(100)-oriented Mo6WNb2 surface (space group C2/m), 12.1 Å film by PBEsol+DMFT -> maximum dynamically screened moment of a d shell in the paramagnetic state 0.142 μ_B, maximum instantaneous local moment of a d shell 1.812 μ_B, m*/m_band 1.106
SnMn2F6 (space group P-31m) by DFT (LDA) -> maximum site-projected spin moment 4.587 μ_B
(100)-oriented AuTa2 surface (space group Fmmm), 9.1 Å film by DFT (PBEsol) -> computed band gap 0.00 eV
chalcopyrite cadmium tin arsenide, Ag_Sn, 1 in 8 by MACE-MPA-0 (machine-learned potential) -> ΔE_sub 1.13 eV
Y2Au2Pb, (100) film, about 8 Å thick, with Ag for the outermost Au by DFT (PBEsol) -> electron work function 3.50 eV
(100)-oriented Ga4CuRh3 surface (space group I4/mmm), 6.0 Å film by DFT (PBEsol) -> surface energy per unit area 1.50 J/m2
Rh2Ba8AsP (space group P-1) by DFT (LDA) (remark: doubtful: it includes the strain energy of another functional's geometry) -> formation energy from the elements -0.44 eV/atom
Al5GaP5As (space group Pm), Si_P (site 1 of 5), 1 in 10 by DFT (r2SCAN) -> ΔE_sub 2.91 eV
(100)-oriented CuLuAs2 surface (space group P4/nmm), 3.8 Å film by DFT (PBEsol) (remark: doubtful) -> density of states N(E) averaged over approximately EF ± 0.2 eV 0.212 states/eV per atom
chalcopyrite CuGaSe2 (space group I-42d), Fe substituting for Ga, 1 in 8 by DFT (r2SCAN) -> ΔE_sub 0.99 eV
ZnPdYb, thin film exposing the (001) face, about 8 Å thick, with Y for the outermost Yb by DFT (PBEsol) -> electron work function 3.14 eV
KRhTe2 (space group R3m), (11-20) surface, 6.1 Å film by DFT (PBEsol) -> surface energy per unit area 0.58 J/m2
Ni3Te2Se4 (space group C2/m), (110) surface, 14.4 Å film by hybrid DFT (HSE06) -> density of states N(E) averaged over approximately EF ± 0.2 eV 0.443 states/eV per atom
AgNb6BaO9 (space group Cm), close pair by optPBE-vdW (remark: doubtful: it includes the strain energy of another functional's geometry) -> defect–defect interaction energy (negative if attractive) -0.562 eV
NbWMo2 (space group Immm), (010) surface, 9.0 Å film by hybrid DFT (HSE06) (remark: doubtful: it includes the strain energy of another functional's geometry) -> surface energy per unit area 3.15 J/m2
FeNb8S9 (space group P1), middle pair by DFT (PBEsol) -> density of states N(E) averaged over approximately EF ± 0.4 eV 0.553 states/eV per atom